At the r2SCAN+rVV10 level, the band of the Si-O stretch of O bonded to Al and Si (mixed with the Al-O stretch of O bonded to Al and Si; one mode per cell) at the reacting site after the step O-H* + SiMe3(NMe2) → O-SiMe3* + HNMe2 on amorphous Al2O3 with 7.2 OH per nm² (1.1 nm² cell) (remark: such values missed their lab check in r2SCAN+rVV10; one small patch, and a learned potential made the glass; the product may have lower forms) shows a band position (harmonic approximation) of 1099 1/cm and a harmonic vibrational frequency upon H-to-D isotopic substitution of 1102 1/cm.
According to r2SCAN+rVV10, HCOOH on hydroxylated α-cristobalite SiO<sub>2</sub>(101) with 4.9 Q3 silanols per nm² (0.61 intact molecules per nm²) has a deformation energy of the surface of 0.26 eV, a deformation energy of the adsorbate of 0.09 eV, an interaction energy between the deformed adsorbate and the deformed surface of -1.21 eV, a change in nonlocal dispersion energy on adsorption of -0.13 eV, a change in zero-point energy upon adsorption of 0.05 eV and a largest harmonic wavenumber of the adsorbed species of 3080 1/cm.
According to r2SCAN, a Mo<sub>Hf</sub> center in monoclinic HfO<sub>2</sub> (spin magnetic moments of 1 and 2 μB in charge states +1 and 0, respectively) (remark: this method missed its lab check) has a (1+/0) charge transition level above the VBM of 2.02 eV and a (1+/0) charge transition level below the CBM of 2.57 eV.
At the RPBE on r2SCAN+rVV10 geometries level, one lithium atom on an unsupported GaSe monolayer with one selenium vacancy on the upper side (remark: the same calculation in r2SCAN+rVV10 missed its lab check; a site away from the opening is lower) shows an E<sub>b</sub> at the lowest-energy site, relative to the free atom (positive = bound) of 1.82 eV and an energy relative to an adatom on the pristine sheet at its deepest site of -0.94 eV.